formula  case  functional  remark  spectral weight kept by the unfolded band (conduction band, at the level that 0.5 electrons per dopant would reach) [%]  share of the band on Ce (conduction band, at the level that 0.5 electrons per dopant would reach) [%]  share of the band on the replaced atom before doping (conduction band, at the level that 0.5 electrons per dopant would reach) [%]
In-site-doped In2O3 (Ia-3) with [Ce]/([Ce] + [In]) = 3.12% (9.5×10²⁰ cm⁻³)  neutral dopant in a periodic supercell, site coordinated by 6 O, undoped r2SCAN lattice parameters, site symmetry 2, without SOC  DFT-r2SCAN  not checked against measurements; another form is close in energy, and other methods may prefer it; dopant states pin the Fermi level, so the carrier count is an estimate  74  15  1.8